DFT-r2SCAN gives a-Al₂₇.₂Lu₁₂.₈O₆₀ (remark: a learned potential made the glass) a zero-frequency dielectric constant of 11.0. DFT-r2SCAN predicts that a-Zn₂₃.₃Ga₁₇.₁Sn₃.₅O₅₆ (remark: a learned potential made the glass) has a zero-frequency dielectric constant of 12.8. DFT-r2SCAN predicts that a-Si₂₃.₄Ca₁₄.₉O₆₁.₇ (remark: a learned potential made the glass) has a zero-frequency dielectric constant of 8.16. r2SCAN with HSE06's shift gives a-La₁₃.₉Hf₁₂.₇Al₁₀.₉O₆₂.₅ (remark: a learned potential made the glass) a computed E_Tauc of 5.60 eV and a n (λ = 633 nm) of 1.969. r2SCAN with HSE06's shift predicts that a-GaGeTe (atomic ratio Ga:Ge:Te = 22:25:53) (remark: a learned potential made the glass) has a n (λ = 1550 nm) of 3.889. r2SCAN with HSE06's shift gives amorphous Sn47In27Ga26 oxide (remark: a learned potential made the glass) a computed E_Tauc of 2.33 eV and a n (λ = 633 nm) of 2.049. r2SCAN with HSE06's shift predicts that a-AsTeSe (atomic ratio As:Te:Se = 31:50:19) (remark: a learned potential made the glass; this method failed a lab check: Tauc gap, between like materials) has a computed E_Tauc of 0.789 eV. r2SCAN+rVV10 gives a-Zn₃₁.₆Hf₆.₁Si₆.₁O₅₆.₁ (remark: a learned potential made the glass) a gravimetric density of 5.816 g/cm³, a Young's modulus (Y) of 101 GPa, an average coordination number of the cations of 4.44, an avg. bond length of 1.961 angstrom and a formation energy E_f of -2.22 eV per atom. r2SCAN+rVV10 gives a-Sn₂₂.₁Al₁₃.₅O₆₄.₄ (remark: a learned potential made the glass) a gravimetric density of 5.621 g/cm³, a Young's modulus (Y) of 149 GPa, an average coordination number of the cations of 5.45, an avg. bond length of 1.988 angstrom and a formation energy E_f of -2.23 eV per atom. r2SCAN with HSE06's shift gives a-GeSbSe (atomic ratio Ge:Sb:Se = 7:22:71) (remark: a learned potential made the glass; this method failed a lab check: Tauc gap, between like materials) a computed E_Tauc of 1.46 eV. r2SCAN+rVV10 gives a-Sn₂₂.₇Ga₁₂.₈O₆₄.₅ (remark: a learned potential made the glass) a gravimetric density of 6.189 g/cm³, a Young's modulus (Y) of 129 GPa, an average coordination number of the cations of 5.47, an avg. bond length of 2.017 angstrom and a formation energy E_f of -1.82 eV per atom. r2SCAN+rVV10 predicts that a-Al₂₄.₃Hf₉.₉Y₃.₈O₆₂ (remark: a learned potential made the glass) has a gravimetric density of 5.315 g/cm³, a Young's modulus (Y) of 144 GPa, an average coordination number of the cations of 5.16, an avg. bond length of 1.959 angstrom and a formation energy E_f of -3.43 eV per atom.